## TaO(PO4) (space group P4/n)
HSE results
computed VBM–CBM gap: 5.55 eV

## KNdO2 (space group R-3m)
an optimally tuned hybrid results
remark: 4f levels left out
computed VBM–CBM gap: 6.04 eV

## MgCdSe2 (space group P-4m2)
HSE results
computed VBM–CBM gap: 2.45 eV

## tetragonal CuCoBr4 (space group No. 82)
HSE results
computed VBM–CBM gap: 1.62 eV

## Y4Ti3SnO14 (space group R-3m)
HSE results
computed VBM–CBM gap: 4.77 eV

## tetragonal MgBe2N2 (space group No. 140)
HSE results
computed VBM–CBM gap: 3.75 eV

## FeB-type YPt (space group Pnma)
optB86b-vdW results
computed VBM–CBM gap: 0.00 eV

## hexagonal Cs3Nb2Cl9 (space group No. 194)
r2SCAN+rVV10 results
computed VBM–CBM gap: 0.79 eV

## rhombohedral Cd2MnSnO6 (space group No. 146)
r²SCAN results
computed VBM–CBM gap: 2.38 eV

## tetragonal CrThN2 (space group No. 123)
r²SCAN results
computed VBM–CBM gap: 0.00 eV

## stannite Cu2ZnSiS4 (space group No. 121)
r2SCANh results
computed VBM–CBM gap: 2.41 eV
observed: Cu2ZnSiS4 (α, orthorhombic): band gap = 3.04 eV

## orthorhombic Sc2Se3 (space group No. 70)
DD-r2SCANH with spin-orbit coupling results
computed VBM–CBM gap: 1.39 eV
observed: band gap = 2.13 eV